First-principles data

We ran r²SCAN on As substituting for C (AsC) in B$_4$C (boron carbide) (space group Cm) (lattice site of multiplicity 2 and Wyckoff letter a, bonded to 6 B, bond lengths averaging 1.74 Å) and found that its Bader charge on As for defect charge state q = +1 is -0.74 e and its Bader charge on As for defect charge state q = -1 is -0.49 e.
We ran r²SCAN on the As interstitial (As$_{\mathrm{i}}$) in anatase titanium dioxide and found that its Bader charge on As for defect charge state q = +5 is 2.90 e and its Bader charge on As for defect charge state q = +3 is 1.81 e.